Calculated properties

According to DD-PBE0 on HSE06 geometries, a Mo_In-Ga_In pair in bixbyite indium oxide (charge +2, spin 1/2, on the In site with 6 O at a mean 2.19 Å and the In site with 6 O at a mean 2.19 Å, about C1 symmetry, nucleus: In with 6 O at 2.11 to 2.30 Å, 3.37 Å from the atom with the most spin) (remark: the isotropic part lacks core polarization) has an A_iso(¹¹⁵In) of 203 MHz and a ¹¹⁵In dipolar hyperfine coupling T (A∥ = A_iso + 2T) of 4.84 MHz.